DFT results

We ran r2SCAN+rVV10 on polar orthorhombic (Pca21) HfO2 with Gd on 6.25% of the cation sites and compensating vacancies on 1.56% of the O sites ((111) film at -1% biaxial strain, one quasi-random Hf30Gd2O63 cell) and found that its Born effective charge Z* of Gd (average) is 4.03 e, its Born effective charge Z* of Hf (average) is 5.17 e and its Born effective charge Z* of O (average) is -2.59 e.